At the ωB97M-V/SMD//B3LYP-D4 level, the fourth transition state in the aqueous cleavage of the Si-N bond of Si(NH2)(OH)2-N(SiH3)2 (a cluster model of silicon nitride) by OH⁻ (3 further explicit waters, etchant at 1 mol/L, associative path; at this point: Si-N breaks) shows a bond order (Wiberg) of the Si–N linkage to the departing fragment of 0.20, an IAO net charge q(Si) of the central atom of 1.82 e and a leaving-nitrogen IAO charge of -1.35 e. At the r2SCAN+rVV10 level, an O atom (bonded to C, and to Al and Ru of the surface) of intact adsorbed acetic acid on bare RuAl(110) (coverage 1.00 per nm²) shows an internuclear distance of the oxygen-carbon bond of 1.35 angstrom, an adsorbate–surface O–Al bond length of 1.93 angstrom, an adsorbate–surface O–Ru bond length of 2.21 angstrom and a height z (z = 0 at the top heavy atom of the adsorbate-free surface) of 1.6 angstrom. According to PBEsol + Landauer transport, the fcc Cu(001) / bcc W(001) junction (stack given from the bottom upwards, 8:5 matched surface cells, coherency strain up to 0.5%, azimuthal misorientation 18° between successive crystals' close-packed rows) (remark: the same calculation in r2SCAN missed its lab check; an idealized interface) has an areal resistance of 1.20 fΩ m², an average probability that an electron coming from the lower Cu is reflected of 58.6 %, an electron reflection coefficient R (mean), top W side incidence of 52.4 % and a ballistic Landauer conductance per unit area of 0.4620 ×10¹⁵ S/m². According to RPBE//r2SCAN+rVV10, the reaction SnCl2(g) + H* → SnHCl2* (insertion in a surface bond) at a surface Ge atom next to Si on H/Si(001)-(2×1) surface (calculated in a cell of 2.36 square nanometers) (remark: not checked against measurements) has an E_act (adsorbed reactants → TS) of 1.31 eV, a TS energy relative to isolated reactants of 1.58 eV, a reverse activation barrier Ea,r of 1.43 eV and an overall reaction barrier, taken as the largest uphill energy difference from any earlier to any later state of 1.58 eV. At the RPBE level, Ta at the Cu/TaN coincidence phase boundary, (111) plane of Cu against the N-terminated (0001) plane of WC-type TaN (one impurity atom per 0.66 nm², near-coincidence match of 4:3 surface cells, in-plane rotation 30°, misfit accommodated by straining TaN -0.6% and -0.6%) (remark: not checked against measurements; an idealized interface, with no sites tried inside the TaN; the two sides sheared, so it depends on the coverage) shows an E_seg at the most favorable segregation site, relative to a substitutional site in bulk Cu (negative if bound) of -3.02 eV. At the rev-vdW-DF2 level, one Ga atom filling a single Al vacancy 4.1 Å beneath the Al/Co-terminated (110) facet of CoAl shows a vertical position of Ga above the clean surface's outermost atoms of -4.12 angstrom, an off-site relaxation distance of gallium of 0.00 angstrom, a Ga–Co NN distance of 2.44 angstrom, a Ga–Al NN distance of 2.85 angstrom, a QTAIM charge of Ga of 0.17 e and a greatest distance moved by a host atom of 0.02 angstrom. According to HSE06 (relaxed in HSE06), Cl on O's site in amorphous In-Ga-Zn oxide (In:Ga:Zn = 5:1:3) (Fermi level at the conduction band minimum, against ½Cl2 and ½O2) (remark: a learned potential made the glass; not checked against measurements; some sites trap no further electrons) has a σ of the defect formation energy E^f over all sampled sites for q = +1 of 0.81 eV. According to rev-vdW-DF2 on r2SCAN+rVV10 geometries, the reaction Si-C + CH3OH → Si-OCH3 + H-C of one molecule with one Si-C bond in hydrogenated amorphous silicon carbonitride (a-SiCN:H, 39 at.% H, Si36N22C28H54 cell) (one site chosen for a low-lying product: 1.89 Å bond, attacked Si with 1 H, 1 N and 2 C neighbors, leaving C with 1 H and 3 Si neighbors, angles to the bond 90°, 110° and 146°) (remark: the same calculation in r2SCAN+rVV10 missed its lab check on reaction energies; the glass is a bond-switching model) has an overall reaction energy from the free gas molecule and guest-free glass to the product (negative if downhill) of -2.06 eV. At the optB86b-vdW on r2SCAN geometries level, Si on Zr's site in ZrN in Fm-3m (remark: not checked against measurements) shows a solution energy of Si relative to bulk Si and bulk Zr of 4.81 eV. According to RPBE//rev-vdW-DF2, the surface step CH3CH(CH3)NCHCNC(CH3)CH3* + O* → CH3CH(CH3)NCHCNC(CH2)CH3* + OH* on the (111) face of nickel has an Ea relative to separately adsorbed reactants of 1.06 eV. According to DFT (r2SCAN), an In atom (neighbours O at 2.04, 2.05, 2.23, 2.28, 2.40 and 2.48 Å; nearest metal Ga at 3.27 Å; 5.2 Å from the defect) at an O vacancy (charge +1; the missing O was bonded to 1 In and 2 Ga; nearest metals In at 2.0 Å, Ga at 2.0 Å, Ga at 3.1 Å, Ga at 3.1 Å and Ga at 3.5 Å) in amorphous indium-gallium oxide (1:5 In:Ga) (remark: not checked against measurements; a learned potential made the glass; this method's Ga and In couplings were 30 to 70% too small in two measured radicals; the isotropic part lacks core polarization; this form is never the stable one in HSE06) has a ¹¹⁵In hyperfine tensor average (Axx + Ayy + Azz)/3 of 78.5 MHz, a principal hyperfine parameter Aii of ¹¹⁵In (smallest in magnitude) of 76.5 MHz, a middle eigenvalue of the In-115 hyperfine matrix (ordered by magnitude) of 76.7 MHz and a ¹¹⁵In hyperfine coupling tensor principal component (largest in magnitude) of 82.2 MHz. According to DFT (r2SCAN), a freestanding 0.81-nm-diameter nanowire oriented along the [010] direction of TiSi2 in Fddd, #70 (crystal axes a, b, c in increasing length, each repeating unit containing 30 atoms as Ti10Si20, conduction along the wire length at 300 K) (remark: not checked against measurements; partly reconstructed from the ideal cut; magnetic here, unlike the bulk, perhaps spuriously; functionals differ widely on its moments) has a ballistic Landauer conductance of 1.42 G₀, a ballistic conductance per unit cross-sectional area of 0.216 ×10¹⁵ S/m², a bulk-normalized ballistic conductance per area of 0.363, a σ/σ_bulk (same constant τ) of 0.161 and a majority-spin ballistic conductance fraction G_maj/(G_maj + G_min) of 33 %.